Calculated properties

## B2 IrAl (Pm-3m, no. 221), +1.5% biaxial strain in the (111) plane, other dimensions held
r2SCAN+rVV10 results
near-Fermi-level density of states (DOS, window half-width ≈ 0.2 eV): 0.283 states/eV per atom
energy difference ΔE with respect to the unstrained lattice: 10.96 meV per atom
mean in-plane stress (negative in compression): 8.447 GPa

## Y2PdMn3Ga4 (P-4m2, no. 115)
PBEsol results
near-Fermi-level density of states (DOS, window half-width ≈ 0.2 eV): 0.755 states/eV per atom
near-EF spin polarization: -24.15 %
VRH shear modulus G: 32.07 GPa
Young's modulus E in the Hill approximation: 86.53 GPa
C11: 115.6 GPa
C12: 74.65 GPa

## Pt2ZnSn4 (R-3m, no. 166)
r²SCAN results
near-Fermi-level density of states (DOS, window half-width ≈ 0.2 eV): 0.343 states/eV per atom

## La2MnIr4As3 (P-4m2, no. 115)
PBEsol results
remark: not the ground state
near-Fermi-level density of states (DOS, window half-width ≈ 0.2 eV): 0.537 states/eV per atom
near-EF spin polarization: 7.00 %
highest spin magnetic moment among all atomic sites: 2.148 Bohr magnetons

## TaV2C2 (P6_3/mmc, no. 194), on the lattice of TaTi2C2
LDA results
near-Fermi-level density of states (DOS, window half-width ≈ 0.2 eV): 0.914 states/eV per atom
near-EF spin polarization: -7.49 %
highest spin magnetic moment among all atomic sites: 0.219 Bohr magnetons

## Li2TaO3 (Immm, no. 71)
OFR2 results
near-Fermi-level density of states (DOS, window half-width ≈ 0.2 eV): 0.188 states/eV per atom

## HfVSb (I4/mmm), +1% biaxial strain in the (110) plane, other dimensions held
revTPSS results
near-Fermi-level density of states (DOS, window half-width ≈ 0.2 eV): 0.558 states/eV per atom

## Al3Sb2Se (Immm)
LDA results
near-Fermi-level density of states (DOS, window half-width ≈ 0.2 eV): 0.271 states/eV per atom

## TaNbSn4 (I422), +4.5% biaxial strain in the (110) plane, other dimensions held
r²SCAN results
near-Fermi-level density of states (DOS, window half-width ≈ 0.2 eV): 0.600 states/eV per atom
energy difference ΔE with respect to the unstrained lattice: 64.31 meV per atom
mean in-plane stress (negative in compression): 8.641 GPa

## La3Pt2AuIn3 (P-62m, no. 189)
PBEsol+SOC results
near-Fermi-level density of states (DOS, window half-width ≈ 0.2 eV): 0.644 states/eV per atom

## TaW4Cr4 (I4/mmm, no. 139), +2% biaxial strain in the (001) plane, other dimensions held
r2SCAN+SOC results
near-Fermi-level density of states (DOS, window half-width ≈ 0.2 eV): 0.494 states/eV per atom

## LaAg4Al3 (R-3m)
r²SCAN results
near-Fermi-level density of states (DOS, window half-width ≈ 0.2 eV): 0.363 states/eV per atom

## Sr2FeZnO6 (Fm-3m, no. 225), at 6 GPa
WC results
near-Fermi-level density of states (DOS, window half-width ≈ 0.2 eV): 0.423 states/eV per atom
near-EF spin polarization: -82.20 %
highest spin magnetic moment among all atomic sites: 2.324 Bohr magnetons

## trinickel diselenide (Cmcm, no. 63), on the lattice of Ni3Te2
AM05 results
near-Fermi-level density of states (DOS, window half-width ≈ 0.2 eV): 1.204 states/eV per atom

## CoPt3 (I4/mmm, no. 139)
HSE06 results
near-Fermi-level density of states (DOS, window half-width ≈ 0.2 eV): 0.645 states/eV per atom
near-EF spin polarization: -42.21 %
highest spin magnetic moment among all atomic sites: 2.376 Bohr magnetons
experiment: CoPt3 (L1_2 ordered, Pm-3m): ordered moment = 1.64 μB (for Co, bulk, chemically ordered, polarized neutron scattering)

## Mn3Ni5 (Cmmm, no. 65), -2% uniaxial strain along [010]
SOGGA results
near-Fermi-level density of states (DOS, window half-width ≈ 0.2 eV): 0.879 states/eV per atom
near-EF spin polarization: 18.84 %
highest spin magnetic moment among all atomic sites: 3.262 Bohr magnetons